Computed values

compound; system; functional; remark; ΔE relative to on-surface N [eV]
subsurface N_i beneath Si/Ti-terminated TiSi(210); axes b < c < a, the most weakly bound atom of an adsorbed layer of 10.3 N atoms/nm² (10 per cell), with the others left on the surface, most stable site up to 2.15 Å deep; r2SCAN+rVV10 on rescaled rev-vdW-DF2 geometries; "the same calculation in rev-vdW-DF2 missed its lab check on pure metals; the layer reconstructs the surface, and other reconstructions may be lower; reference state: metastable, as a structure with one of the layer's atoms under the surface lies lower"; -0.04